{"formula": "Zn₂MgPbTe₄", "sg": "P3m1, No. 156", "xc": "GGA-PBEsol", "remark": "without LO-TO splitting", "highest phonon wavenumber at q = 0 (without LO–TO splitting) [cm^-1]": 263}
{"formula": "Au4Bi3Sb", "sg": "I4/mmm", "xc": "PET-OMat-S (machine-learned potential)", "remark": "without LO-TO splitting", "highest phonon wavenumber at q = 0 (without LO–TO splitting) [cm^-1]": 111}
{"formula": "In₂PdF₅", "sg": "P4/mmm, No. 123", "xc": "SevenNet-l3i5 (machine-learned potential)", "remark": "without LO-TO splitting", "highest phonon wavenumber at q = 0 (without LO–TO splitting) [cm^-1]": 437}
{"formula": "Y5AgIn4", "sg": "P4/mmm", "xc": "PET-OMat-S (machine-learned potential)", "remark": "without LO-TO splitting", "highest phonon wavenumber at q = 0 (without LO–TO splitting) [cm^-1]": 140}
{"formula": "Mn₄YBaP₄", "sg": "P4/mmm, No. 123", "xc": "DFT-LDA", "remark": "doubtful; without LO-TO splitting", "highest phonon wavenumber at q = 0 (without LO–TO splitting) [cm^-1]": 440}
{"formula": "Al₄Ni₂PtW", "sg": "R3m, No. 160", "xc": "SevenNet-0 (machine-learned potential)", "remark": "without LO-TO splitting", "highest phonon wavenumber at q = 0 (without LO–TO splitting) [cm^-1]": 311}
{"formula": "WHfO₅", "sg": "Pm, No. 6", "xc": "PET-OMat-S (machine-learned potential)", "remark": "without LO-TO splitting", "highest phonon wavenumber at q = 0 (without LO–TO splitting) [cm^-1]": 896}
{"formula": "BaSeP₂O₈", "sg": "C2/m, No. 12", "xc": "MACE-MPA-0 (machine-learned potential)", "remark": "without LO-TO splitting", "highest phonon wavenumber at q = 0 (without LO–TO splitting) [cm^-1]": 1104}